alpha-quartz silicon(IV) oxide, complex formed by a carbon-on-silicon substitution and a tin-on-silicon substitution (C_Si–Sn_Si), charge 0, C1 symmetry, local vibrational mode: the 3rd highest of 5, in a phonon gap by HSE06 at r2SCAN's lattice (remark: its lab check passed, but had no case like this; the structure may be metastable in r2SCAN) → mode frequency (harmonic) 1032 cm^-1
HCl on C-type (bixbyite) In₂O₃(111) after fluorination to 3.4 bridging F per square nanometre, molecularly adsorbed at 0.56 per nm² by RPA+rSE@PBEsol//r2SCAN+rVV10 (remark: not checked against measurements; at best metastable, as a reacted form is lower in r2SCAN+rVV10) → Ead (negative values indicate attraction to the surface) -0.21 eV
gaseous As(O)H2, name: dihydridooxoarsenic by binary-encounter-Bethe (BEB) theory on Hartree-Fock orbitals with an ωB97M-V threshold (remark: not checked against measurements; its ionization threshold is unsure) → maximum total electron-impact ionization cross section 5.44 Å², electron impact energy at maximum σ_ion 73 eV
pristine Ir(111), N atom (bonded to N, and to Ir of the surface) of intact adsorbed N2, areal coverage of 0.98 per square nanometer by r2SCAN ΔSCF on r2SCAN+rVV10 geometries → N 1s XPS peak position on a Fermi-referenced binding-energy scale calibrated with one measured line 400.66 eV
SiO₂ film on a relaxed Si₀.₅Ge₀.₅(001) substrate, O atom (bonded to 2 Si at 1.62 to 1.63 Å with an angle of 148°; 4.8 Å into the amorphous SiO2 from the interface) in a stack by r2SCAN ΔSCF on HSE06 geometries (remark: atoms' shifts narrowly missed their lab check; one small model of the interface; the alloy is an ordered stand-in) → O 1s chemical shift from the average binding energy in the bulk-like region of the amorphous SiO₂ 0.05 eV
amorphous InGaZnO4, Ga atom (bonded to 4 O; 3.92 Å from the defect) at an O vacancy holding two H (charge 0; as two H on metals; the missing O was bonded to 2 Ga and 1 Zn; nearest metals Ga at 1.9 Å, Zn at 2.1 Å, Ga at 2.5 Å, Ga at 3.1 Å and Zn at 3.4 Å) by r²SCAN (remark: not checked against measurements; a learned potential made the glass; with the core hole its sign may differ) → Ga 1s XPS binding energy shift (initial-state approximation) referenced to the mean of all Ga sites in the defect-free film -0.04 eV, initial-state gallium 1s core-electron binding energy minus that of the same atom without the defect 0.06 eV
aqueous conversion of [Zr(C2H5O7P2)(OH)(H2O)4] (dodecahedral, singlet, ligand bound by 3 phosphoryl O, protonated at alcohol O and phosphoryl O) to [Zr(C2H5O7P2)(OH)(H2O)3] (pentagonal bipyramidal, singlet, ligand bound by 3 phosphoryl O, protonated at alcohol O and phosphoryl O), balanced by liquid water; ligand, in any protonation state: 1-hydroxyethane-1,1-diphosphonate by r2SCAN-D4/SMD//B3LYP-D4 with no outer waters (remark: not checked against measurements) → standard Gibbs energy difference (products − reactants) at 25 °C -1.4 kJ mol⁻¹
gaseous Rh(PF3)2⁻, anion of: bis(trifluorophosphine)rhodium by ωB97M-V//ωB97X-D3(BJ) → ground state multiplicity M 1
hydrogenated amorphous silicon carbon nitride (SiCN:H) with 39 at.% H (model composition Si₃₆N₂₂C₂₈H₅₄), reaction Si-CH3 + HBr → Si-Br + CH4 of one molecule with one Si-CH3 bond, site selected as typical, Si–C distance 1.86 Å, first shell of 2 N and 2 C for the attacked Si, 3 H and 1 Si for the leaving C, Si–C–neighbor angles 110°, 111°, 112° by PBE0-D3(BJ) on r2SCAN+rVV10 geometries (remark: the glass is a bond-switching model) → computed Eg(Γ) before the molecule arrives 5.39 eV, computed Γ-point band gap of the supercell in the pre-reaction complex 5.40 eV, computed E_LUMO − E_HOMO at Γ for the TS cell 3.63 eV, computed zone-center band gap of the reacted supercell 5.46 eV
bare Cu(111) versus amorphous Si2N2O with 1.7 NH2, 3.4 OH and 3.4 NH per nm², initial uptake of tetrakis(ethylmethylamido)hafnium with no inhibitor, P_prec = 10 Pa by transition-state theory on rev-vdW-DF2//r2SCAN+rVV10 (no better than guessing on published processes) (remark: this method missed its lab check on sticking probabilities; first steps on ideal surfaces, not a film's selectivity; one patch of a glass that a learned potential made; the slab has a lower form; this approach missed its lab check on selectivity; uptake on Cu(111) may be too high; uptake on Si2N2O may be too high) → decadic logarithm of the uptake rate ratio r(Cu(111))/r(Si₂N₂O) at 150 °C 0.0, decadic logarithm of the uptake rate ratio r(Cu(111))/r(Si₂N₂O) at 250 °C -0.4, decadic logarithm of the uptake rate ratio r(Cu(111))/r(Si₂N₂O) at 350 °C -1.5
an isolated pair of neutral Cd and In atoms, lowest electronic state found, the interaction energy over the bare nuclei's repulsion by scalar-relativistic r2SCAN (remark: not checked against measurements) → interatomic screening function at 2.4 Å separation 1.82e-05, interatomic screening function at 2.6 Å separation -1.59e-05, interatomic screening function at 2.8 Å separation -3.04e-05
monoclinic hafnium(IV) oxide (P2₁/c), complex formed by a barium-on-hafnium substitution and a hydrogen interstitial defect (Ba_Hf–Hᵢ), charge -3, C1 symmetry, local vibrational mode: the 2nd highest of 3 by PBEsol at r2SCAN's lattice (remark: may depend on the cell's size and k-points) → mode frequency (harmonic) 1237 cm^-1